First-principles data

MnFe2IrO6 [Ibca, No. 73] | HSE (remark: the magnetic order is undecided) | maximum on-site magnetic moment 4.01 μ_B | net magnetization 0.44 T | min(E_non-FM) − E_FM -70 meV per magnetic atom
Co2Mo2Te2O13 [P1, No. 1] | r2SCAN+U+rVV10 | maximum on-site magnetic moment 2.73 μ_B | net magnetization 0.00 T | min(E_non-FM) − E_FM -15 meV per magnetic atom
CoTi7N8 [Fm-3m, No. 225] | r²SCAN (remark: the magnetic order is undecided) | maximum on-site magnetic moment 2.09 μ_B | net magnetization 0.20 T | modulus of the electron spin polarization P(E_F) 34 % | min(E_non-FM) − E_FM 2 meV per magnetic atom
Ge2TcO6 [Pnnm, No. 58] | HSE | maximum on-site magnetic moment 1.66 μ_B | net magnetization 0.00 T